Computed values

YGa4 [Imma], (100) surface, 4.4 Å film | HSE06 | N(E) within ~0.2 eV of EF: 0.286 states/eV per atom
Al4 As3 Ga1 N2 [R3m, rhombohedral], (11-20) facet, 7.3 Å film | HSE06 (remark: doubtful: the cells may differ in a second way, such as a distortion that only some of them made, so their differences needn't come from the stated change) | computed bandgap energy: 2.1 eV
Co1 Nb2 Ni3 [P6₃/mmc, hexagonal], (10-10) facet, 12.3 Å film | HSE06 | computed bandgap energy: 0.0 eV
iron(III) antimonate [Cmmm, orthorhombic] | HSE06 | magnetic moment: 0.8 μ_B/atom
Hf1 Mo2 S5 Se5 Ti2 [Cm, monoclinic] | HSE06 | N(E) within ~0.4 eV of EF: 0.187 states/eV per atom | near-EF spin polarization: 47.40 % | largest atomic spin magnetic moment: 1.459 μB
Co1 Ni4 Pt2 [R3m, rhombohedral], (11-20) facet, 6.5 Å film | r²SCAN+rVV10 (remark: doubtful: it includes the strain energy of another functional's geometry) | surface energy: 2.4 J/m²
Heusler NbCo2Al [Fm-3m], V substituting for Nb, 1 in 8 | r2SCAN | a-axis lattice constant: 5.910 Å | average of the 8 shortest interatomic distances from the doping site: 2.508 Å | per-atom volume change ΔV/V0: -1.256 %
N1 O2 Zr5, (110)-oriented film, about 10 Å thick (on the ordered crystal's own axes), with Se for the outermost O | HSE06 | computed bandgap energy: 0.0 eV
Ag2 Ba1 Ga1 Ge1 [P4/nmm, tetragonal], neutral silver vacancy (4-fold site), 30-atom cell | r2SCAN | N(E) within ~0.4 eV of EF: 0.526 states/eV per atom
Sc2NiCu6 [C2/m] | r²SCAN+rVV10 | atomic volume: 13 Å3/atom
Ga1 H1 O3 S1 [P-1, triclinic] | HSE06 | hole effective mass (harmonic mean over directions): 2.580 m_e
InGa6As4Sb3 [P1] | HSE06 | computed widest gap in the density of states around EF: 0.436 eV | computed energy gap between occupied and unoccupied states: 0.436 eV
Cu1 Ga1 U1 [P6₃/mmc, hexagonal], (11-20) facet, 6.9 Å film | MACE-MPA-0 (machine-learned potential) | surface energy: 1.4 J/m²
Hf1 Mn1 Pd6 [P4/mmm, tetragonal], neutral manganese vacancy, 32-atom cell, from the pure elements | r²SCAN+rVV10 | E_form: 2.9 eV
TlSnCl3 [R3c], neutral Sn-on-Tl antisite, 30-atom cell | r2SCAN | total spin magnetic moment of the cell: 1 μB | largest atomic spin magnetic moment: 0.322 μB
MgNbCo2, (110) film, about 11 Å thick, with Ga for the outermost Mg | HSEsol | N(E) within ~0.2 eV of EF: 0.368 states/eV per atom | near-EF spin polarization: 19.00 % | largest atomic spin magnetic moment: 1.680 μB